| crystal | space group | case | method | result |
|---|---|---|---|---|
| Fe2Pt5Ni3 | C2/m | +2% uniaxial strain along [010], other dimensions held | MACE-MPA-0 (machine-learned potential) | total energy per atom referenced to zero strain 4.428 meV/atom; longitudinal stress in uniaxial tension (+) or compression (−) 5.078 GPa |
| tetragonal TiCaO3 | I4/mcm, no. 140 | ε_[110] = -1.5%, uniaxial | rigid-ion Morse (force field) | total energy per atom referenced to zero strain 1.781 meV/atom; longitudinal stress in uniaxial tension (+) or compression (−) -3.421 GPa |
| La4N2O3 | C2/m, no. 12 | ε_biax = +1.6% in the (001) plane | r²SCAN | total energy per atom referenced to zero strain 3.969 meV/atom; avg. in-plane stress (+ = tension) 2.166 GPa |
| BC8 Si | - | ε_[110] = +1.5%, uniaxial | spline MEAM (force field) | total energy per atom referenced to zero strain 2.649 meV/atom; longitudinal stress in uniaxial tension (+) or compression (−) 2.559 GPa |
| Fe5PtCoNi3 | P4mm | +1.6% biaxial strain in the (001) plane, other dimensions held | MACE-MPA-0 (machine-learned potential) | total energy per atom referenced to zero strain 6.375 meV/atom; avg. in-plane stress (+ = tension) 5.121 GPa |
| wolframite-type WNiO4 | - | ε_biax = +1% in the (010) plane | SevenNet-0 (machine-learned potential) | total energy per atom referenced to zero strain 1.433 meV/atom; avg. in-plane stress (+ = tension) 2.037 GPa |
| cubic AlLaO3 | Pm-3m, no. 221 | ε_biax = -1% in the (001) plane | SevenNet-0 (machine-learned potential) | total energy per atom referenced to zero strain 2.378 meV/atom; avg. in-plane stress (+ = tension) -3.499 GPa |
| AlIn3P2Sb2 | P3m1, no. 156 | ε_biax = +0.5% in the (10-10) plane | GGA-PBEsol | total energy per atom referenced to zero strain 0.377 meV/atom; avg. in-plane stress (+ = tension) 0.472 GPa |
| L10 PtCo | P4/mmm, no. 123 | +1% axial strain along [001] at fixed cross-section | PET-OMat-S (machine-learned potential) | total energy per atom referenced to zero strain 0.975 meV/atom; longitudinal stress in uniaxial tension (+) or compression (−) 2.375 GPa |
| CoTa2 | I4/mcm, no. 140 | ε_[110] = +3%, uniaxial | PET-OMAD-S (machine-learned potential) | total energy per atom referenced to zero strain 5.717 meV/atom; longitudinal stress in uniaxial tension (+) or compression (−) 3.978 GPa |
| keatite (SiO2) | P43212 | +1.2% shear strain between [001] and [110] | GGA-PBEsol | total energy per atom referenced to zero strain 0.168 meV/atom; τ_shear 0.271 GPa |
| Al2Ga2AgCu3Te8 | C2, no. 5 | ε_biax = +0.8% in the (001) plane | r²SCAN | total energy per atom referenced to zero strain 1.106 meV/atom; avg. in-plane stress (+ = tension) 0.812 GPa |
| L12 Cu3Au | - | applied [001]–[110] shear of +1.2% | EAM (force field) | total energy per atom referenced to zero strain 0.455 meV/atom; τ_shear 0.934 GPa |
| baddeleyite (ZrO2) | - | ε_[001] = -3%, uniaxial | MACE-MPA-0+D3(BJ) (machine-learned potential) | total energy per atom referenced to zero strain 5.319 meV/atom; longitudinal stress in uniaxial tension (+) or compression (−) -4.608 GPa |
| In2CuAgS4 | I-42m, no. 121 | applied [001]–[110] shear of +2.25% | PBEsol+D3(BJ) | total energy per atom referenced to zero strain 0.898 meV/atom; τ_shear 0.603 GPa |
| ZnRu4Ni2Hf | Amm2, no. 38 | -2.25% (001) biaxial strain, out-of-plane dimension fixed | PET-OMAD-S (machine-learned potential) | total energy per atom referenced to zero strain 23.60 meV/atom; avg. in-plane stress (+ = tension) -13.23 GPa |